Computed values

| Crystal | Symmetry | System | Functional | Remark | Result |
|---|---|---|---|---|---|
| trigonal ZrPt2SSe5 | P3m1 | [0001] axis strained uniaxially by +1.5% | GFN1-xTB (tight binding) | doubtful: it relaxed to a cell whose proportions differ from the given one's by over 8% | density of states N(E) averaged over approximately EF ± 0.2 eV 0.710 states/eV per atom; strain energy Es 0.652 meV atom⁻¹; uniaxial normal stress (compression negative) 0.853 GPa |
| ZrRuSe | F-43m | on the lattice of ZrRuTe | r²SCAN | - | density of states N(E) averaged over approximately EF ± 0.2 eV 0.190 states/eV per atom; mean Fermi speed 2.334 10⁵ m/s |
| rhombohedral VN2S6 | R3 | +2.25% (0001) biaxial strain, out-of-plane dimension fixed | HSE06+D3(BJ) | - | density of states N(E) averaged over approximately EF ± 0.2 eV 0.289 states/eV per atom; strain energy Es 8.624 meV atom⁻¹; average in-plane stress (σxx + σyy)/2 (tensile > 0) 3.716 GPa |
| orthorhombic VTiB2 | Amm2 | external pressure of 10 GPa | HSE06 | - | density of states N(E) averaged over approximately EF ± 0.2 eV 0.332 states/eV per atom; mean Fermi speed 5.049 10⁵ m/s |
| rutile RuO2 | - | - | WC | - | density of states N(E) averaged over approximately EF ± 0.2 eV 0.586 states/eV per atom |
| Ag2Te2Se | C2/m | +3.6% shear strain between [100] and [010] | HSE06 | - | density of states N(E) averaged over approximately EF ± 0.2 eV 0.359 states/eV per atom; strain energy Es 0.657 meV atom⁻¹; shear stress 0.231 GPa |
| trigonal In2Ga2NSb3 | P3m1 | lattice fixed to that of In2Al2NSb3 | PBEsol | - | density of states N(E) averaged over approximately EF ± 0.2 eV 0.196 states/eV per atom |
| monoclinic HfTa2Nb2 | C2/m | - | mBEEF | - | density of states N(E) averaged over approximately EF ± 0.2 eV 1.418 states/eV per atom |
| Nb8Au | I4/mmm | - | vdW-DF2 | - | density of states N(E) averaged over approximately EF ± 0.2 eV 0.987 states/eV per atom |
| orthorhombic NiCu | Pmma | - | HSE06 | - | density of states N(E) averaged over approximately EF ± 0.2 eV 0.445 states/eV per atom; mean Fermi speed 5.358 10⁵ m/s |
| hexagonal Ti6Si2P | P-62m | lattice fixed to that of Ti6Ga2P | HSE06 | - | density of states N(E) averaged over approximately EF ± 0.2 eV 0.300 states/eV per atom |
| ZrVC2 | P63/mmc | - | HSE06 | - | density of states N(E) averaged over approximately EF ± 0.2 eV 0.367 states/eV per atom |